crystal; system; theory; remark; solute contribution to the specific grain boundary resistance [fΩ m²]; specific resistance (resistance × area) [fΩ m²]; mean reflection coefficient for electrons [%]; Landauer G/A [×10¹⁵ S/m²]
manganese at a Σ3 (112)[11̄0] symmetrical tilt grain boundary in face-centered cubic copper; substitutional (Cu replaced), solute loading 6.39 atoms per nm²; LDA + Landauer transport; "the same calculation in r2SCAN missed its lab check on pure metals' clean boundaries; what a magnetic solute adds depends strongly on the functional; may not be converged"; 0.256; 0.357; 28.8; 0.8046
Co on the Si site at the (011) twin boundary in MnP-type NiSi; solute coverage 3.01 atoms/nm²; r2SCAN + Landauer transport; "this method missed its lab check on pure metals' clean boundaries; the solute hardly binds there; the solute's site lies off the boundary plane; what a magnetic solute adds depends strongly on the functional; may not be converged"; 0.97; 2.81; 61.3; 0.2179
Σ5 (001) coincidence-site-lattice twist boundary decorated with manganese in body-centred cubic molybdenum; substitutional (Mo replaced), solute loading 2.01 atoms per nm²; PBEsol + Landauer transport; "the same calculation in r2SCAN missed its lab check on pure metals' clean boundaries; what a magnetic solute adds depends strongly on the functional; the functionals differ on the solute's moment; may not be converged"; 0.020; 1.09; 58.1; 0.5335
O-doped Σ9 (221)[11̄0] symmetric tilt grain boundary in fcc Ir; substitutional (Ir replaced), solute loading 1.13 atoms per nm²; LAK + Landauer transport; "the same calculation in r2SCAN missed its lab check on pure metals' clean boundaries; may not be converged"; 0.057; 0.731; 58.4; 0.7992
Ta solutes at the coherent Σ3 (112) twin, tilt axis [11̄0], in bcc W; substitutional (W replaced), solute loading 8.13 atoms per nm²; PBEsol+SOC + Landauer transport; "the same calculation in r2SCAN missed its lab check on pure metals' clean boundaries; the solute hardly binds there; the solute's site lies off the boundary plane; may not be converged"; 0.3; 1.49; 53.8; 0.3611
F at the symmetric (112̄3)[11̄00] tilt GB in Ru (hcp); substitutional (Ru replaced), solute loading 3.63 atoms per nm²; PBEsol + Landauer transport; "the same calculation in r2SCAN missed its lab check on pure metals' clean boundaries; the solute changed the boundary's structure; may not be converged"; 0.162; 0.810; 58.4; 0.7208